{"formula": "CoAl6", "case": "thin (100)-oriented layer, ~9 Å thick ({310} of the parent cubic lattice)", "xc": "PBE", "E_vac − EF [eV]": 4.12}
{"formula": "GeSSe", "sg": "P2/m, monoclinic", "case": "2D form, 2L", "xc": "PBE+D3(BJ)", "E_vac − EF [eV]": 5.67}